Computed values

formula, symmetry, system, method, result
Mn3Co3Ge2P, P-62m, (11-21) surface, r2SCAN, surface energy 1.4 J m-2
barium magnesium zinc phosphide (BaMgZnP2), P3m1, -, HSE06, calculated band gap 1.6 eV